trigonal MoWSi₂C₄ [P3m1]; DFT-PBEsol (remark: without LO-TO splitting); highest optical phonon frequency at Γ 816 1/cm
TaTi2Ru [P4/mmm]; TM; calculated energy gap 0.00 eV
CaScCu2Pb2 [P-3m1]; DFT (LDA); DOS near E_F (about ±0.2 eV) 0.461 states/eV per atom
BaIn2P2 [P63/mmc]; evGW@r2SCAN; calculated E_g^dir 0.736 eV